According to PET-OMAD-S (machine-learned potential), L12 TiRh$_{3}$ (-1.5% uniaxial deformation along [001]) has a wavenumber of the lowest-lying optical phonon at the Brillouin zone centre (negative if imaginary) of 167.9 cm⁻¹.

According to DFT-r2SCAN, TlAuI$_{2}$ (C2/m) (under uniaxial strain of +1% in the [001] direction, other dimensions fixed) (remark: without LO-TO splitting) has a top zone-centre optical mode of 198 cm⁻¹.